First-principles data

Calculations on an As self-interstitial (As_i) in GaAs (charge 0, spin 1/2, about Cs symmetry, nucleus: As with 1 As at 2.38 Å and 3 Ga at 2.38 to 2.59 Å, part of the defect, 2.38 Å from the atom with the most spin) with PBEsol on HSE06 geometries yield an arsenic-75 quadrupolar coupling constant C_Q of -115 MHz and a site spin magnetisation (Voronoi-cell integration) of 0.204 electrons.